Task: estimate the r2SCAN meta-GGA result for an O atom (bonded to 1 In, 1 Ga and 2 Zn; 3.92 Å from the defect) at an O vacancy with one H 4.3 Å away (charge +1; as H on metal; the missing O was bonded to 3 Ga and 1 Zn; the metals nearest to the vacant site are Ga at 2.1 Å, Zn at 2.2 Å, Ga at 2.4 Å, Ga at 2.5 Å and Ga at 3.1 Å) in reduced-density amorphous InGaZnO4 (ρ = 5.53 g cm⁻³) (remark: such values missed their lab check; a learned potential made the glass; the structure isn't a minimum in HSE06).
Answer: quadrupole coupling C_Q of ¹⁷O -1.92 MHz and field-gradient asymmetry η 0.87

Task: estimate the PBEsol + Kubo-Greenwood result for randomly placed interstitial O atoms in Ni2Al3 [P-3m1] (6.0 per 100 lattice sites, begun near sites of Ni, with those atoms pushed between the sites instead, atoms at rest, averaged over directions) (remark: not checked against measurements; not fully relaxed).
Answer: residual resistivity 105 μΩ cm and residual resistivity per defect concentration 18 μΩ cm per % of sites

Task: estimate the optB88-vdW on rev-vdW-DF2 geometries result for an ordered monolayer of the amine C8H19N (R-NH2 → RNH2*, R = octyl) on pristine (111) facet of Pt (remark: not checked against measurements; a small difference, which magnifies errors).
Answer: reaction energy per added molecule (on going from 3.75 to 4.28 per nm², negative if favourable) -1.2 eV and reaction energy per added molecule (on going from 4.28 to 5.00 per nm², negative if favourable) -1.2 eV

Q: What does r2SCAN+rVV10 give for the etch step *PdCl + *Cl → PdCl2(g) (the Pd is an adatom, and takes Cl from the terrace) on Pd(111) with 1.0 Cl/nm² on the terrace (1.05 nm² cell) (remark: not checked against measurements; r2SCAN+rVV10's magnetism here may be an artefact; the open-shell product is less sure)?
A: The reaction energy (to the separated products) is 3.98 eV and the desorption energy of the gaseous product is 4.29 eV.

Q: What does harmonic transition-state theory on optB88-vdW//rev-vdW-DF2 give for the surface reaction AlCl3* → AlCl2* + Cl* over Al3Sc(111) (Al/Sc termination) at an acac coverage of 2.5 per nm² (2.03 nm² cell, acac: acetylacetonate) (remark: the same calculation in rev-vdW-DF2 missed its lab check on clean surfaces' barriers; the barrier may be too high, as the path starts above the reactants' lowest state; may be too fast, as any rise to the separated fragments isn't counted)?
A: The log10 of the reaction probability per collision from the gas (300 °C, if the layer doesn't block it) is 0.0.

Task: estimate the rev-vdW-DF2 result for a parallel bilayer of CdI2-type ZnBr2 on SnS2 sliding from AbC AbC to AbC BcA stacking (sites lettered from the bottom, anions in capitals, strained to a common lattice) (remark: not checked against measurements).
Answer: lattice constant 3.702 Å, change in the electrostatic potential step (vacuum above minus below) -34.4 mV and switchable 2D polarization (half the magnitude of the change in the vertical dipole per area) 0.152 pC/m

Task: estimate the HSE06 hybrid DFT result for the C_N-Hf_Al associate in wurtzite aluminum nitride (charge +1, spin 1/2, about C3v symmetry, nucleus: Al with 4 N at 1.88 to 1.95 Å, 7.05 Å from the atom with the most spin).
Answer: quadrupole coupling eQVzz/h of ²⁷Al 5.10 MHz, field-gradient asymmetry η 0.00, net spin on the atom (in its Voronoi cell) 0.001 electrons and net p spin on the atom (in its PAW sphere) 0.001 electrons

Task: estimate the ωB97M-V//ωB97X-D3(BJ) result for the gas-phase protolysis Pt(CH3O)(MeCp)(CH3)2 + CH3OH → Pt(CH3O)2(MeCp)(CH3) + CH4 (remark: this method missed its lab check on activation energies; part of the path wasn't followed, so the barrier may be higher).
Answer: activation enthalpy at 298 K (from separated reactants, singlet path) 164.5 kJ/mol

Q: What does HSE06 on r2SCAN geometries give for an H atom (neighbours Ga at 1.62 Å (which has 3 O), Ga at 1.86 Å (3 O); nearest O at 2.53 and 2.63 Å) at an O vacancy holding two H (charge +2; as one H on metal and a hydroxyl; the missing O was bonded to 1 In and 2 Ga; nearest metals Ga at 1.8 Å, Ga at 1.9 Å, In at 2.5 Å, Ga at 3.2 Å and Ga at 3.6 Å) in amorphous indium-gallium oxide (1:5 In:Ga) (remark: such values missed their lab check, which had only other elements; a learned potential made the glass)?
A: The quadrupole coupling C_Q of ²H is 0.078 MHz and the field-gradient asymmetry η is 0.26.

Q: What does r2SCAN+rVV10//rev-vdW-DF2 give for the AlH(CH3)2* → Al(CH3)2* + H* step on a NiAl(110) slab with Al/Ni termination and 1.2 iPr-amd per nm² already adsorbed (1.64 nm² cell, iPr-amd: N,N'-diisopropylacetamidinate) (remark: this method puts whole depositions too far uphill)?
A: The reaction energy (each species adsorbed separately) is -0.23 eV.

Q: What does HSE06 hybrid DFT give for the C_O-C_O associate in sapphire (alumina) (in its lowest form at each charge) (remark: not checked against measurements)?
A: The transition level above valence band (+2/+1) is 3.59 eV, the pressure coefficient of the transition level's height above the valence band (+2/+1) is -8 meV/GPa and the pressure coefficient of the transition level's depth below the conduction band (+2/+1) is 59 meV/GPa.

Task: estimate the r2SCAN ΔSCF on HSE06 geometries result for a Zn atom (bonded to 2 O at 1.96 to 2.09 Å and 1 Ga at 2.38 Å; 1.7 Å from the defect's centre; 0.1 Å into the amorphous Al2O3 from the interface) at an O vacancy (charge 0; 1.0 Å into the amorphous InGaZn4O7 from the interface) in a stack of a-Al2O3/a-InGaZn4O7 stack (remark: atoms' shifts narrowly missed their lab check; one small model of the interface; includes a wider rearrangement of the stack; atoms move off their sites).
Answer: core-level Zn 2p binding-energy shift (relative to the same atom without the defect) 0.24 eV

Q: What does HSE06 + one-dimensional multiphonon theory give for Ti_W in 2H-tungsten diselenide (net spin 0 μB at charge 0 and 1 μB at charge -1) (remark: the spin is unsure; from an extrapolated curve; other routes probably dominate; such values missed their lab check badly, and real capture can be far faster)?
A: The direct multiphonon capture cross-section at 300 K (hole capture at charge -1) is 6.1e-18 cm², the direct multiphonon capture cross-section at 150 K (hole capture at charge -1) is 1.1e-18 cm², the direct multiphonon capture cross-section at 450 K (hole capture at charge -1) is 1.9e-17 cm², the direct multiphonon capture coefficient at 300 K (hole capture at charge -1) is 8.3e-11 cm³/s and the activation energy of the capture cross-section near 300 K (hole capture at charge -1) is 0.07 eV.

Task: estimate the LAK on r2SCAN geometries result for Nb-doped α-Ga2O3 (space group R-3c), 1.56% Nb on the Ga sublattice, 6.5×10²⁰ cm⁻³ (periodic array of neutral dopants, at the undoped r2SCAN lattice, no spin-orbit coupling) (remark: not checked against measurements; dopant states pin the Fermi level, so the carrier count is an estimate).
Answer: mean energy of the second-lowest minority-spin Nb d level in the conduction band (above the valence band edge) 6.58 eV, bottom of the second-lowest minority-spin Nb d level in the conduction band (above the valence band edge) 6.49 eV, top of the second-lowest minority-spin Nb d level in the conduction band (above the valence band edge) 6.65 eV, filling of the second-lowest minority-spin Nb d level in the conduction band 0.0 % and share on Nb of the second-lowest minority-spin Nb d level in the conduction band 57 %

Task: estimate the r2SCAN meta-GGA result for the recoil ejection of Au from the surface of bare Au(100) (kick along the outward normal to the Au atom, which has 8 Au-Au bonds to the surface and is outermost, 1.35 nm² cell at 0 K) (remark: this method missed its lab check on differences between elements' cohesive energies).
Answer: frozen-atom removal energy (to take neutral Au far away with every atom frozen) 3.95 eV

Task: estimate the PBEsol on r2SCAN geometries result for solute K atoms in tantalum [Im-3m] (remark: the same calculation in r2SCAN missed its lab check on differences between solutes; may not be converged with the cell's size; this route is in doubt).
Answer: equilibrium activation energy of diffusion by vacancies, from its most stable site 3.04 eV